First-principles data

r2SCAN+rVV10 predicts that $\mathrm{W_{Sb}}$ in orthorhombic Sb$_2$Se$_3$ [Pnma, No. 62] (substitutional on Wyckoff letter c (multiplicity 4), selenium coordination number 5, mean neighbour distance 2.84 Å) (remark: the spin is unsure) has a unpaired electrons (charge -1) of 2 and a unpaired electrons (charge -2) of 3.

r2SCAN+rVV10 with HSE06 band edges gives Sc on Ge's site in Ge4Se3S [P-1] (an ordered alloy, on the 2i site with 1 S + 2 Se neighbours at a mean 2.53 Å, in the growth that favours it most, with chemical potentials relative to the elements of -4.65 eV for Sc and 0 eV for Ge) (remark: not checked against measurements) a formation energy with Fermi level at valence band top (charge +1) of 1.00 eV and a formation energy with Fermi level in mid gap of 1.73 eV.

RPBE on r2SCAN geometries predicts that Ca migration by the vacancy mechanism in VN [P-6m2] (on V's site, paired with a vacancy of V) (remark: not checked against measurements; a structure wasn't relaxed in its final electronic state; activation energies built on it missed their lab check) has a migration barrier (within the (001) plane) of 2.50 eV, a upper bound on the migration barrier (in all three dimensions) of 2.71 eV and a top of the highest hop in which the guest moves (above the lowest guest-vacancy pair) of 0.60 eV.

optB88-vdW//rev-vdW-DF2 gives the reaction WOF4(g) + 3/2 N2H4(g) → W(s) + 3/2 N2(g) + H2O(g) + 4 HF(g) (remark: this method missed its lab check, putting depositions too far uphill) an electronic reaction energy of 2.01 eV, a reaction free energy with each gas at 1 bar (200 °C) of -0.92 eV, a reaction free energy with each gas at 1 bar (300 °C) of -1.46 eV and a reaction free energy with each gas at 1 bar (400 °C) of -2.01 eV.